First-principles data

| crystal | space group | functional | remark | lattice thermal conductivity in r2SCAN+U with dispersion forces at 300 K in the worst direction [W/(m K)] | ratio of the lattice thermal conductivity in r2SCAN+U with dispersion forces at 300 K in the best direction to that in the worst | mean lattice thermal conductivity in r2SCAN+U with dispersion forces at 300 K [W/(m K)] |
|---|---|---|---|---|---|---|
| ScCrBr6 | P-31c, no. 163 | Boltzmann equation in r²SCAN+U+rVV10 | without scattering by spins | 0.63 | 4.54 | 2.11 |